Computed values

[r²SCAN] amorphous In-Zn oxide (In:Zn = 5:1), In atom (bonded to 6 O; 3.25 Å from the defect) at an O vacancy holding two H (charge 0; as two H on metals; the missing O was bonded to 3 In; nearest metals In at 2.0 Å, In at 2.1 Å, In at 2.2 Å, In at 3.3 Å and Zn at 3.3 Å) (remark: not checked against measurements; a learned potential made the glass; with the core hole its sign may differ): initial-state indium 1s core-electron binding energy minus its mean value in the film without defects = 0.16 eV, In 1s BE shift (initial state only, same atom, defective minus pristine) = 0.06 eV
[r²SCAN] amorphous multicomponent oxide with In, Ga and Zn cations in a mole ratio of 10:1:1, In atom (bonded to 5 O; 2.55 Å from the defect) (the lower in shift of 2 such) at interstitial H (charge +1; as a hydroxyl; nearest metals In at 2.5 Å, In at 2.6 Å, In at 2.6 Å, In at 2.7 Å and In at 3.2 Å) (remark: not checked against measurements; a learned potential made the glass; without the cell's charged background, about 0.2 eV higher per unit of positive charge; with the core hole its sign may differ): initial-state indium 1s core-electron binding energy minus its mean value in the film without defects = 0.31 eV, In 1s BE shift (initial state only, same atom, defective minus pristine) = 0.23 eV
[r²SCAN] amorphous ternary oxide containing indium and gallium in a mole ratio of 3 to 1, In atom (bonded to 5 O and 1 H; to 6 O without the defect; 2.01 Å from the defect) at interstitial H (charge -1; as H on metal; nearest metals Ga at 1.7 Å, In at 2.0 Å, Ga at 2.6 Å, In at 3.6 Å and Ga at 3.7 Å) (remark: not checked against measurements; a learned potential made the glass; usually not the lowest form at this charge; without the cell's charged background, about 0.2 eV higher per unit of positive charge; with the core hole its sign may differ): initial-state indium 1s core-electron binding energy minus its mean value in the film without defects = 0.18 eV, In 1s BE shift (initial state only, same atom, defective minus pristine) = 0.20 eV
[r²SCAN] amorphous ternary oxide containing indium and zinc in a mole ratio of 1 to 1, In atom (bonded to 6 O; 3.82 Å from the defect) at an O vacancy (charge 0; the missing O was bonded to 2 In and 2 Zn; nearest metals Zn at 1.7 Å, In at 1.8 Å, In at 2.1 Å, Zn at 2.3 Å and Zn at 3.0 Å) (remark: not checked against measurements; a learned potential made the glass; with the core hole its sign may differ): initial-state indium 1s core-electron binding energy minus its mean value in the film without defects = -0.37 eV, In 1s BE shift (initial state only, same atom, defective minus pristine) = 0.05 eV